amorphous Ga-Zn-O with Ga:Zn = 1:1, O atom (neighbours Zn at 1.88 Å (which has 4 O), Ga at 1.92 Å (5 O), Zn at 1.95 Å (4 O); 2.62 Å from the defect) at interstitial H (charge -1; as H on metal; nearest metals Ga at 1.5 Å, Zn at 2.8 Å, Zn at 2.9 Å, Ga at 3.1 Å and Ga at 3.2 Å) by r²SCAN (remark: not checked against measurements; a learned potential made the glass; usually not the lowest form at this charge; without the cell's charged background, about 0.2 eV higher per unit of positive charge; with the core hole its sign may differ) → initial-state chemical shift of the O 1s binding energy from its mean in the defect-free film -0.71 eV, O 1s binding energy shift in the initial-state approximation, relative to the same atom without the defect -0.92 eV